DFT results

Calculations on Gd_{Mg} in ordered Mg0.25Zn0.75Se (P-43m, #215) (atomically ordered alloy) with r2SCAN yield a d_min(Gd–Se), q = +1 of 2.72 Å and a Gd off-site displacement, q = +1 of 0.01 Å.